Computed values

We ran DFT-r2SCAN on Ni₅SiSb (No. 123) and found that its average QTAIM atomic volume of Ni is 11.9 Å^3, its average QTAIM atomic volume of Si is 10.7 Å^3 and its average QTAIM atomic volume of Sb is 16.5 Å^3. We ran DFT-r2SCAN on Pt₄Ca₂Ge₃Sb (No. 115) and found that its average QTAIM atomic volume of Ca is 13.9 Å^3, its average QTAIM atomic volume of Pt is 24.7 Å^3, its average QTAIM atomic volume of Ge is 16.6 Å^3 and its average QTAIM atomic volume of Sb is 21.2 Å^3. When PdRh₃Ti₄ (No. 51) is calculated with DFT-r2SCAN, the average QTAIM atomic volume of Ti is 9.9 Å^3, the average QTAIM atomic volume of Rh is 20.2 Å^3 and the average QTAIM atomic volume of Pd is 19.5 Å^3. When Ga₃PtLa₂ (No. 69) is calculated with DFT-r2SCAN, the average QTAIM atomic volume of La is 22.9 Å^3, the average QTAIM atomic volume of Pt is 28.4 Å^3 and the average QTAIM atomic volume of Ga is 22.2 Å^3.